DFT results

decomposition of surface-bound Ru(cyclo-CCHCHCHCH)(CH3)(CO)2 to adsorbed Ru(CH3)(CO)2 and adsorbed cyclo-CCHCHCHCH on ruthenium (0001) by rev-vdW-DF2 (remark: this method missed its lab check) → E_a from the adsorbed reactant 0.98 eV
CH3CH2I(ads) → CH2CH2I(ads) + H(ads) on the Mo(110) surface by r2SCAN+rVV10//rev-vdW-DF2 (remark: the same calculation in rev-vdW-DF2 missed its lab check; the path may rise further; only an estimate, as no saddle converged; further bonds break past the saddle; the top lies below the separated reactants or products) → E_a from the adsorbed reactant 0.03 eV, transition-state energy relative to the gas-phase reactant -1.52 eV